DFT results

We ran rev-vdW-DF2 on the reaction Ni(acac)2(g) + Si2H6(g) → NiSi2(s) + 2 CH3C(O)CHCCH2(g) + 2 H2(g) + 2 H2O(g) (acac: acetylacetonate) (remark: this method missed its lab check, putting depositions too far uphill) and found that its electronic reaction energy is 1.85 eV, its reaction free energy with each gas at 1 bar (200 °C) is -1.23 eV, its reaction free energy with each gas at 1 bar (300 °C) is -1.83 eV and its reaction free energy with each gas at 1 bar (400 °C) is -2.44 eV.

When the gas-phase conversion of SiH₂Cl₂ to SiH₃SiHCl₂ via silylation by Si₂H₆ with release of SiH₄ is calculated with ωB97M-V//ωB97X-D3(BJ), the Eckart tunneling factor at the highest transition state (100 °C) is 1.1, the Eckart tunneling factor at the highest transition state (200 °C) is 1, the Eckart tunneling factor at the highest transition state (300 °C) is 1 and the Eckart tunneling factor at the highest transition state (400 °C) is 1.

We ran RPBE//rev-vdW-DF2 on the reaction Al(C2H5)2(acac)* → Al(C2H5)(acac)* + C2H5* on Al/Rh-terminated RhAl(110) (acac: acetylacetonate) (remark: this method puts whole depositions too far uphill) and found that its reaction energy (each species adsorbed separately) is -0.46 eV.

When the gas-phase dissociative electron attachment e⁻ + NMe2Pr → CH2NMe2⁻ + C2H5 (parent molecule: N,N-dimethylpropylamine) is calculated with ωB97M-V//ωB97X-D3(BJ) (remark: not checked against measurements), the thermochemical threshold energy at 0 K is 3.67 eV.

When layered hexagonal (held flat) GaN with O on 12.5% of the anion sites and compensating vacancies on 4.17% of the cation sites (stress-free, Ga46N42O6 cell) is calculated with LDA (remark: not checked against measurements), the energy relative to the wurtzite phase is 424.3 meV per formula unit.

We ran rev-vdW-DF2//r²SCAN+rVV10 on SF₄ adsorbed on the hydroxylated anatase TiO₂ (001) surface (4.7 terminal OH nm⁻²) (coverage 0.78 per nm², intact) (remark: not checked against measurements; the real surface's reconstruction is left out; at best metastable, as a reacted form is lower in r2SCAN+rVV10) and found that its adsorption energy (negative if bound) is -0.53 eV.

When the reaction Si-CH3 + H2 → Si-H + CH4 of one molecule with one Si-CH3 bond in low-k organosilicate glass (SiCOH) with a 2:3 CH3:Si ratio (Si₂₇C₁₈O₄₅H₅₄ supercell) (at one 1.84 Å bond picked as typical, with the attacked Si bonded to 3 O and 1 C, and the leaving C to 3 H and 1 Si at angles of 110°, 110° and 111° to the bond) is calculated with r²SCAN+rVV10 (remark: not checked against measurements; the glass is a bond-switching model), the energy of the molecule beside the bond before it reacts (relative to the free gas and the empty glass) is -0.11 eV.

When SiGe (space group F-43m) doped with In to 1.5×10²¹ cm⁻³ (6.25% substitution of Ge) (ordered alloy, periodic array of neutral dopants, at the undoped r2SCAN lattice, no spin-orbit coupling) is calculated with r²SCAN (remark: the same calculation in HSE06 missed its lab check), the computed change in the band gap (undoped host with as many holes in jellium) is 0.032 eV, the optical effective mass (undoped host with as many holes in jellium) is 0.349 m_e and the unscreened plasma energy (undoped host with as many holes in jellium) is 2.41 eV.

When La₃Pt₄ (No. 148) (r2SCAN structure) is calculated with LAK, the product ρλ of resistivity and mean free path (constant mean free path, along a) is 37.8 ×10⁻¹⁶ Ω m², the product ρλ of resistivity and mean free path (constant mean free path, along c) is 21.5 ×10⁻¹⁶ Ω m² and the product ρλ of resistivity and mean free path (constant mean free path, from the conductivity's mean over directions) is 30.2 ×10⁻¹⁶ Ω m².

We ran r²SCAN + SOC + Boltzmann transport with a constant mean free path on BaPdAs₂ (No. 63) (r2SCAN structure, axes c < a < b) (remark: the same calculation in r2SCAN missed its lab check; may not be converged; so anisotropic that a polycrystal's value can lie far from the mean) and found that its apparent carrier density from the size of the mean Hall coefficient at 295 K is 1.87 ×10²² cm⁻³ and its Hall mobility at 295 K per nm of mean free path is 1.38 cm²/(V s).

When an O atom (bonded to 2 In, 1 Ga and 1 Zn at 1.93 to 2.22 Å) in amorphous InGaZnO4 (cooled at 270 K/ps) (defect-free, quenched sample 4) is calculated with HSE06 on r²SCAN geometries (remark: such values missed their lab check; a learned potential made the glass), the quadrupole coupling C_Q of ¹⁷O is -2.57 MHz.

When a Ga atom (bonded to 4 O; 3.79 Å from the defect) at an O vacancy (charge +2; the missing O was bonded to 2 In and 1 Zn; nearest metals In at 2.2 Å, In at 2.5 Å, Zn at 2.7 Å, Ga at 3.4 Å and Ga at 3.5 Å) in amorphous indium gallium zinc oxide with an atomic ratio of In:Ga:Zn = 1:3:2 is calculated with LAK on r²SCAN geometries (remark: such values missed their lab check; a learned potential made the glass; includes a lasting rearrangement of the glass; the sign means little, as η is near 1), the quadrupole coupling C_Q of ⁷¹Ga is -19.0 MHz.

When the reaction CH3* + H* → CH4(g) (recombinative desorption) at two neighbouring top atoms (Ga-CH3 and Ga-H) on otherwise H-passivated GaN(0001) slab in which one In replaces the nearest like top-layer atom not bonded to the reactive site (H on three top atoms in four, 1.05 nm² cell) is calculated with r²SCAN+rVV10 (remark: not checked against measurements), the reaction energy (to the separated products) is 2.09 eV, the reaction energy (to the adsorbed products, before desorption) is 2.04 eV and the desorption energy of the gaseous product is 0.06 eV.

We ran HSE06 on r²SCAN geometries on an In atom (with a share of the trapped electrons; neighbours O at 2.20, 2.28 and 2.34 Å; nearest metal Ga at 3.21 Å; 1.92 Å from the defect) at an O vacancy (charge 0; the missing O was bonded to 2 In, 1 Ga and 1 Zn; nearest metals In at 1.9 Å, In at 2.2 Å, Ga at 2.4 Å, Zn at 3.0 Å and Zn at 3.4 Å) in amorphous In-Ga-Zn oxide (In:Ga:Zn = 2:1:3) (remark: such values missed their lab check, which had only other elements; a learned potential made the glass; includes a lasting rearrangement of the glass) and found that its quadrupole coupling C_Q of ¹¹⁵In is -296 MHz and its field-gradient asymmetry η is 0.54.

When GeF(OH)₂(g) dissociating to GeF(OH)(g) and OH(g) is calculated with CCSD(T)//ωB97X-D3(BJ) (remark: not checked against measurements), the bond dissociation energy at 0 K is 1.99 eV.

When BMe3 adsorbed on TiN(111), with a full layer of NH in the places of the next N (coverage 1.08 per nm², intact) is calculated with r²SCAN+rVV10 (remark: an idealized termination), the shortest nonbonded distance from adsorbate H to surface H is 2.15 Å.

We ran rev-vdW-DF2 on SiH on O-precovered Mo(110) (10.7 O/nm²) (1.12 nm² cell) (remark: the layer has a lower arrangement that the search missed) and found that its shortest bond from adsorbate Si to surface Mo is 2.48 Å and its Si-H bond length within the adsorbate is 1.50 Å.

When a cubic-derived (Fm-3m) HfO₂ (111) film with 5 layers of metal ions and vacuum on both sides (with 2 H2O taken up on each face per 44 Å² cell) is calculated with r²SCAN on r²SCAN+rVV10 geometries (remark: not checked against measurements), the energy of the crystal that it was cut from relative to the bulk monoclinic (P21/c) phase is 233.2 meV per cation.

We ran r²SCAN with HSE06 band edges on a P_Si center in alpha-quartz silica (No. 154) (remark: this method missed its lab check) and found that its highest stable charge is 1 e and its lowest stable charge is -1 e.

When a C atom (in C3H5O; bonded to O and C, and to Co of the surface) of reacted EtCOOH (split into C3H5O (on Co and Si) and OH (on Si)) on (111)-oriented CoSi₂ with a bare surface ending in the atomic planes Si, Co, Si (coverage 0.91 per nm²) is calculated with PBEsol ΔSCF on r²SCAN+rVV10 geometries (remark: its lab check passed, but had no case like this; other products may be lower), the core-level C 1s binding energy (from the Fermi level, calibrated to one measured line) is 285.19 eV.

We ran r²SCAN+rVV10 on the etch step (*Si)2GeCl2 + Cl2(g) → (*Si)GeCl3 + *SiCl (Cl2 breaking the Ge-Si back bond; once the site has reacted with 1 Cl2; Ge in place of the reacting Si atom) on Si(100)-(2×1), with one Cl on each dimer atom (1.18 nm² cell) (remark: includes the strain of a crowded layer) and found that its zero-point correction to the activation barrier (from the adsorbed state) is 0.00 eV, its zero-point correction to the transition-state energy (relative to the separated reactants) is 0.01 eV, its zero-point correction to the adsorption energy before reaction is 0.01 eV and its zero-point correction to the reaction energy (from the separated reactants to the product) is 0.04 eV.

When cyclo[C(CH₂CH₃)CH₂CH₂CH₂CH₂](ads) on Co(0001) is calculated with RPBE//rev-vdW-DF2 (remark: the same calculation in rev-vdW-DF2 missed its lab check), the formation energy (against CH4(g) and H2(g)) is 7.57 eV.

When the band of the N-C stretch of CH3 bonded to N (mixed with the C-C stretch of CH3 bonded to C; skeletal bend at Si bonded to four N; the lower in wavenumber of 2 such; one mode per cell) at the reacting site after the step Hf(NEtMe)4 → Hf(NEtMe)3* + NEtMe* on clean β-Si₃N₄(0001) surface (1.5 nm² cell) is calculated with rev-vdW-DF2 (remark: not checked against measurements; the product may have lower forms), the infrared intensity (per cell, field normal to the surface) is 0.1 km/mol.

We ran PBEsol ΔSCF on r²SCAN+rVV10 geometries on a Cl atom (bonded to Si; one of 2 alike) of intact adsorbed SiH2Cl2 on pristine NiAl (110) facet (coverage 1.08 per nm²) (remark: its lab check passed, but had no case like this; partly dissociated, with a bond stretched by over 18%) and found that its core-level Cl 2p3/2 binding energy (from the Fermi level, calibrated to one measured line) is 199.20 eV.

When a Si atom (bonded to 4 O at 1.62 to 1.67 Å; 5.0 Å into the amorphous SiO2 from the electrode's outer plane) in a stack of Ru(0001)/amorphous SiO₂/Ru(0001) with an excess of 1.1 O atoms nm⁻² is calculated with r²SCAN (remark: one small model of the interface), the Bader charge of Si (ground state) is 3.32 e and the gain of electrons on the atom with a core hole (in the bands within about 1 eV of the Fermi level) is 0.05.

When polar orthorhombic (Pca21) HfO2 with uncompensated vacancies on 3.12% of the O sites (stress-free, Hf32O62 cell) is calculated with GGA-PBEsol (remark: not checked against measurements), the lattice constant a is 5.227 Å, the lattice constant b is 5.014 Å and the lattice constant c is 5.022 Å.

When a single Mo adatom on uncoated GaAs(110) is calculated with r²SCAN+rVV10 (remark: this method missed its lab check on metal adatoms; it lies within the top layers, so is no ordinary adatom; functionals disagree on its spin), the adsorption energy from the free atom (negative if bound) is -2.887 eV.

We ran r²SCAN + SOC on NbIrSi (Pnma) (r2SCAN structure, axes b < a < c) and found that its ballistic conductance per area (across the (001) plane) is 0.120 ×10¹⁵ S/m², its ballistic conductance per area (across the (100) plane) is 0.150 ×10¹⁵ S/m², its ballistic conductance per area (across the (010) plane) is 0.167 ×10¹⁵ S/m², its ballistic conductance per area (across the (110) plane) is 0.162 ×10¹⁵ S/m², its ballistic conductance per area (across the (101) plane) is 0.139 ×10¹⁵ S/m² and its ballistic conductance per area (across the (011) plane) is 0.161 ×10¹⁵ S/m².

When an In atom (bonded to 5 O at 2.07 to 2.51 Å) in amorphous In-Ga-Zn oxide (In:Ga:Zn = 2:1:2) (defect-free, quenched sample 3) is calculated with r²SCAN with semicore states (remark: such values missed their lab check, which had only other elements; a learned potential made the glass; the sign means little, as η is near 1), the quadrupole coupling C_Q of ¹¹⁵In is -232 MHz.

We ran harmonic transition-state theory on RPBE//rev-vdW-DF2 on O₃(a) → O₂(a) + O(a) on the Rh(111) surface with a preadsorbed chlorine density of 4.0 atoms/nm² (1.01 nm² cell) (remark: a stray imaginary mode, so a lower structure may lie near; no saddle was found on the path) and found that its log10 of the backward rate constant in s⁻¹ (300 °C, per site at unit coverages) is -5.5 and its log10 of the reaction probability per collision from the gas (300 °C, if the layer doesn't block it) is 0.0.

We ran ωB97M-V//ωB97X-D3(BJ) on gaseous GaMe2(SiMe3) (name: dimethyl(trimethylsilyl)gallium) and found that its Si 3p share of the orbital emptied by vertical ionization is 32 %, its C 2p share of the orbital emptied by vertical ionization is 29 %, its Ga 4p share of the orbital emptied by vertical ionization is 18 %, its H 1s share of the orbital emptied by vertical ionization is 9 %, its share of the orbital emptied by vertical ionization that lies outside the free atoms' occupied shells is 4 % and its root-mean-square radius of the orbital emptied by vertical ionization is 2.2 Å.

When HfCl4 adsorbed on a full inhibitor layer of 1,3-dimethylimidazol-2-ylidene (bound by IMe → C5H7N2* + ½ H2; 3.4 per nm²), less one molecule per cell, on pristine Cu(111) (1.48 nm² cell) is calculated with r²SCAN+rVV10, the shortest distance from the molecule's Hf to the surface's Cu is 2.80 Å, the height of the precursor's Hf above the undisturbed layer's top heavy atom is -1.9 Å and the net Bader charge of the adsorbed molecule is -0.41 e.